Calculated properties

With r²SCAN+rVV10, for the best-conducting or the mean polarisation, we obtain for trigonal K2HfTe2Cl [P-3m1] a photon energy at which the imaginary part of the interband dielectric function reaches 1 (highest-conductivity polarization or polarization average) of 0.39 eV.
Calculations on monoclinic TiTaSbO6 [C2] with DFT-r2SCAN yield a shear modulus μ of 69 GPa and a tensile modulus of 174 GPa.
Calculations on tetragonal Pd4Cu2AgH3 [I4mm] with r²SCAN+rVV10 yield a B_0 of 159 GPa.
With r²SCAN+rVV10, we obtain for monoclinic NaBi3Se5 [C2/m] a low-frequency dielectric constant of 81.9.
Calculations on cubic Cu4Zn3Al [Im-3m] (spin-orbit: if heavy) with DFT-r2SCAN yield an electrical resistivity of a square nanowire 8 nm wide at room temperature (r2SCAN, with any SOC correction) of 14.6 μΩ cm.
Calculations on trigonal MgTiAs2O6 [P3m1] (temperature: 300) with Boltzmann equation in PET-MAD, on a structure that the potential relaxed and DFT didn't yield a MLIP-BTE fraction of phonon thermal conductivity arising from intermode tunneling at room temperature of 12.00 %, a 4ph share of the total scattering rate of heat-carrying phonons at room temperature (phonon BTE with an ML potential) of 8.0 %, a phonon mean free path at which the normalized cumulative κ_L reaches 0.5 (BTE with an MLFF, T = 300 K) of 20.1 nm, a lattice thermal conductivity κ_a at room temperature (Boltzmann transport, ML potential) of 4.80 W/mK, a phononic thermal conductivity κ_ph parallel to the crystallographic b axis at room temperature from the BTE with a machine learning potential (MLP) of 4.80 W/mK and a lattice thermal conductivity along the c axis at room temperature (BTE, MLIP) of 4.37 W/mK.
With r²SCAN+U, we obtain for dinickel orthosilicate spinel (temperature: 300) (remark: without scattering by spins) a phonon thermal conductivity κ_ph in the direction where it is highest, from the Boltzmann equation with r2SCAN+U at room temperature of 29.09 W/mK, an average κ_L at room temperature without isotope scattering (r2SCAN+U, phonon BTE) of 29.86 W/mK, a κ_L along a at room temperature (BTE, r2SCAN+U) of 29.09 W/mK, a lattice thermal conductivity along the b axis at room temperature (BTE, r2SCAN+U) of 29.09 W/mK and a c-axis lattice thermal conductivity at room temperature from the Boltzmann transport equation with r2SCAN+U of 29.09 W/mK.
Calculations on cubic ScNiZnAl [F-43m] with DFT-r2SCAN yield a mass per unit volume of 5.56 g/cc, an energy relative to competing phases of 63 meV/atom, a cohesive energy of the solid of 3.94 eV atom⁻¹ and a density of states at the Fermi level of 0.44 per eV per atom.
Calculations on rhombohedral Li2In3Ge3 [R-3m] with DFT-r2SCAN yield an atomic volume of 22.9 A^3/atom.
With DFT-HSE06, we obtain for cubic ordered Ba0.75Sr0.25O [Pm-3m] a computed bandgap of 3.44 eV.
With r²SCAN+U, we obtain for orthorhombic Ta2V4O9 [Pbcn] a maximum magnetic moment on an individual atom of 2.10 μ_B, a J_s of 0.00 T and a magnetic energy difference ΔE = E_other − E_FM (lowest-energy other order) of -239 meV per magnetic atom.
With DFT-r2SCAN, we obtain for tetragonal Cu2AlBSe4 [I-4] an a-axis lattice thermal conductivity at room temperature (r2SCAN, phonon BTE) of 4.87 W/mK, a BTE-calculated b-direction phonon thermal conductivity κ_ph at room temperature in r2SCAN of 4.87 W/mK, a c-axis lattice thermal conductivity at room temperature from the Boltzmann transport equation with r2SCAN of 5.37 W/mK, a phonon mean-free-path at a normalised accumulated thermal conductivity of 0.5 at room temperature (Peierls–Boltzmann equation, r²SCAN) of 112.2 nm, a lattice contribution to the thermal conductivity at room temperature (directional average, single isotope per element, r2SCAN + BTE) of 5.12 W/mK and a r2SCAN BTE 4ph share of heat-carrying phonon scattering at room temperature of 8.6 %.
Calculations on NaCuAl2Te4 [I-42m] with r²SCAN+rVV10 yield an E_f of -0.52 eV atom⁻¹.
With HSE06, of the electrons alone, at long wavelengths, we obtain for monoclinic BaC2O5 (barium pyrocarbonate) [C2/c] a birefringence of 0.173 and an index of refraction of 1.461.
Calculations on tetragonal ordered Ba0.5Ca0.5Si2(110) surface [I-4m2] with DFT-r2SCAN yield a work function Φ of 3.17 eV.
Calculations on monoclinic Cd2NiO4(13-1) surface [C2/m] (no spin) with r²SCAN+U (remark: may be polar) yield a γ_surf of 0.98 J/m^2.
With DFT-r2SCAN, we obtain for hexagonal Al5C3N [P63/mmc] an E_f of -0.49 eV atom⁻¹.
Calculations on tetragonal Mn2NiBe(110) surface [P4/nmm] with DFT-r2SCAN yield a γ_surf of 2.14 J/m^2.
With HSE06+D3, we obtain for rhombohedral Sc2SeS2 [R-3m] an atomic volume of 21.3 A^3/atom.
Calculations on Ca2AuP [P21/m] with DFT-HSE06 yield a computed E_g^dir of 1.29 eV, a mass per unit volume of 5.37 g/cc and an energy relative to competing phases of 33 meV/atom.
With r²SCAN+rVV10, we obtain for rhombohedral TlCu3In6GeTeSe12 [R3] a B_0 of 34 GPa.
In experiments on CsReO4 (orthorhombic H0_4, Pnma), the density is 4.99 g/cm³. With PBE0, we obtain for CsReO4 [F-43m] a computed E_g^dir of 7.11 eV, a mass per unit volume of 4.11 g/cc and an energy relative to competing phases of 89 meV/atom.
With DFT-r2SCAN, we obtain for SrSiO3 [Pm-3m] a magnetic moment per atom of 0.00 Bohr magnetons per atom.
With DFT-HSE06, we obtain for monoclinic ordered HgAs1.5P0.5 [P21] a computed bandgap of 1.08 eV.